Computed values

- ZnBe₂Se₃ (space group Cc): r2SCAN high-frequency dielectric constant ε_∞ (r2SCAN) 5.87